Computed values

compound	case	functional	remark	result
pristine Ir(111)	Ti atom (in C4H12N2Ti; bonded to 2 N, and to 3 Ir of the surface) of the adsorbed product of the step Ti(NMe2)3* → Ti(NMe2)2* + NMe2* (earlier: Ti(NMe2)4 dissociates at its bond to NMe2), coverage 0.98 per nm²	r2SCAN ΔSCF on r2SCAN+rVV10 geometries	not checked against measurements; the product may have lower forms; less sure for a transition metal in a compound	core-level Ti 2p3/2 binding-energy shift (relative to Ti bonded to 4 N in gaseous Ti(NMe2)4, after adding the adsorbate-free surface's work function) -0.40 eV; initial-state part of the Ti 2p3/2 shift (relative to Ti bonded to 4 N in gaseous Ti(NMe2)4, after adding the adsorbate-free surface's work function) 2.32 eV; final-state (screening) part of the Ti 2p3/2 shift (relative to Ti bonded to 4 N in gaseous Ti(NMe2)4, after adding the adsorbate-free surface's work function) -2.72 eV
pristine rutile TiO₂(110)	surface Ti atom (bonded to 5 O, and to C of the adsorbate; 0.9 Å below the adsorbate-free surface's top heavy atom) beside the adsorbed product of the step AlMe3 → AlMe2* + Me*, coverage 0.87 per nm²	r2SCAN ΔSCF on r2SCAN+rVV10 geometries	its lab check passed, but had no case like this; the product may have lower forms; less sure, as electrons probably drifted into a level that the hole pulls down; less sure for a transition metal in a compound	core-level Ti 2p3/2 binding-energy shift (relative to the substrate's own line) -0.38 eV; final-state (screening) part of the Ti 2p3/2 shift (relative to the substrate's own line) 0.19 eV
bare (001) surface of C54-TiSi₂	surface Ti atom (bonded to 8 Si, and to Cl and Mo of the adsorbate; 0.1 Å above the adsorbate-free surface's top heavy atom) beside reacted MoOCl4 (split into Cl2Mo (on Si and Ti), O (on Si and Ti) and 2 × Cl (on Ti)), coverage 0.64 per nm²	RPBE ΔSCF on r2SCAN+rVV10 geometries	its lab check passed, but had no case like this; the thin slab distorts; the surface is metastable, as it has a lower form; other products may be lower	core-level Ti 2p3/2 binding-energy shift (relative to the substrate's own line) 0.63 eV
clean TiN(100)	surface Ti atom (bonded to 5 N, and to N of the adsorbate; level with the adsorbate-free surface's top heavy atom; one of 2 alike) beside the adsorbed product of the step N2H4 → NHNH2* + H* (N2H4 dissociates at a bond to H), coverage 0.86 per nm²	r2SCAN ΔSCF on r2SCAN+rVV10 geometries	its lab check passed, but had no case like this; the program warned about the relaxation's electronic state; the product may have lower forms	core-level Ti 2p3/2 binding-energy shift (relative to the substrate's own line) 0.27 eV; initial-state part of the Ti 2p3/2 shift (relative to the substrate's own line) 0.37 eV; final-state (screening) part of the Ti 2p3/2 shift (relative to the substrate's own line) -0.10 eV